Simulation summary

Ni<sub>4</sub>NbWAl<sub>6</sub> [C2/m], with the lattice vectors of Ti<sub>4</sub>NbWAl<sub>6</sub>
functional: DFT-r2SCAN
lowest optical phonon frequency at Γ (imaginary shown as negative): 14.72 1/cm

NaAlTe<sub>2</sub> [I-42d], with the lattice vectors of AgAlTe<sub>2</sub>
functional: DFT-PBEsol
lowest optical phonon frequency at Γ (imaginary shown as negative): -36.69 1/cm

MgGa<sub>2</sub>S<sub>2</sub>Te<sub>2</sub> [C2]
functional: PET-OMAD-S+D3(BJ) (machine-learned potential)
lowest optical phonon frequency at Γ (imaginary shown as negative): 60.68 1/cm

HfPbSi<sub>2</sub>CGe<sub>3</sub> [Cm]
functional: DFT-r2SCAN
lowest optical phonon frequency at Γ (imaginary shown as negative): 41.05 1/cm